crystal & space group & theory & E_f [eV/atom] \\
\hline
Ca2N5TaW & Cmc2_1 & r2SCAN & -1.15 \\
C7H17NaO10 & P21 & r2SCAN+rVV10 & -0.80 \\
AsBi4Y5 & I4/mmm & r2SCAN+rVV10 & -1.24 \\
SrHgAl & Imm2 & r2SCAN & -0.46 \\
HgI6MgNp & P312 & r2SCAN+rVV10 & -0.95 \\
Ga16Pt7Zr6 & Fm-3m & r2SCAN & -0.73 \\
C14H16F2O2 & P-1 & r2SCAN+rVV10 & -0.29 \\
Ba3Mg4In2 & C2/m & r2SCAN & -0.24 \\